Simulation summary

Q: What does RPBE ΔSCF on r2SCAN+rVV10 geometries give for an I atom (bonded to Si) of intact adsorbed SiI4 on bare NiSi(010), in the setting Pnma, whose b is the shortest axis (coverage 0.89 per nm²) (remark: its lab check passed, but had no case like this; the thin slab distorts; the surface is metastable, as it has a lower form; partly dissociated, with a bond stretched by over 18%; at best metastable, as a reacted form is lower; a charge-transfer final state, so the main line may lie higher)?
A: The I 3d5/2 binding energy (referenced to the Fermi level, calibrated to one measured line) is 619.72 eV.